DFT results

crystal; symmetry; case; theory; lowest optical phonon frequency at Γ (imaginary shown as negative) [1/cm]
Cu2VS4; P-42m; +0.8% biaxial strain in the (001) plane; HSE06+D3(BJ); 72.57